{"compound": "GaAs (100)", "space_group": "P4₂/mnm", "system": "film thickness 6.9 Å", "method": "LDA", "ionization potential [eV]": 5.16, "experimental value": "GaAs (F-43m): ionisation energy = 5.66 eV (single crystal, (100) face, S-passivated surface, not clean, UPS)"}
{"compound": "Sc₂MgSe (112̄0)", "space_group": "R3̄m", "system": "film thickness 9.0 Å", "method": "GGA-PBEsol", "DOS within ~0.2 eV of E_F [states/eV per atom]": 0.922}